Simulation summary

optB88-vdW//rev-vdW-DF2 gives cyclo[C(CH3)(CHC(CH3)(O))OSi] adsorbed on Rh(100) (remark: the same calculation in rev-vdW-DF2 missed its lab check) an E_form using CH₄, H₂O, SiH₄ and H₂ gases as references of 1.18 eV.